K3Lu(PO4)2 (P21/m)
functional: DFT-r2SCAN
effective mass of holes in the a direction: 8.5 m_0
hole effective mass along the b axis: 15 m_0

YPdGe3 (P2/m)
functional: DFT-r2SCAN
Y-4d N(EF) per eV per Y atom: 0.44
Pd-4d N(EF) per eV per Pd atom: 0.14
Ge-4s N(EF) per eV per Ge atom: 0.035
Ge-4p N(EF) per eV per Ge atom: 0.18

olivine-type NaErGeO₄
functional: DFT-r2SCAN
zz component of the Na electric-field-gradient tensor in its principal axis system: 1.30 ×10²¹ V/m²
Na-site field-gradient asymmetry parameter: 0.46
magnitude of CQ(Na): 3.27 MHz
max. NQR freq. (Na): 1.69 MHz
zz component of the Ge electric-field-gradient tensor in its principal axis system: 6.17 ×10²¹ V/m²
Ge-site field-gradient asymmetry parameter: 0.94

Ba4PtSn (C2/c)
functional: DFT-r2SCAN
ρλ product along the least favorable axis: 80.2 ×10⁻¹⁶ Ω m²
spin polarization P of the electric current: -17 %